Formula	Space group	Functional	Result
BaTe3O8	C2/c	r²SCAN	Pugh's ratio B/G 1.46; longitudinal sound velocity v_L 3.64 km s⁻¹; sound velocity v_T (shear mode) 2.18 km s⁻¹; average sound velocity 2.41 km s⁻¹; Debye temperature (Θ_D) 286 K; minimum lattice thermal conductivity 0.70 W/mK
hexagonal B2Lu3Ni7	P6_3/mmc	r²SCAN	B 2p orbital occupancy per atom 2.7; centre of gravity of the occupied B 2p states with respect to the Fermi energy -4.56 eV